| Compound | Symmetry | System | Functional | Mean atomic volume [A^3/atom] |
|---|---|---|---|---|
| Hf6FeGa2 | P-62m | at 8 GPa | PBEsol | 17.7 |
| La2YScO6 | P-6m2 | -2% uniaxial strain along [0001] | r2SCAN | 19.4 |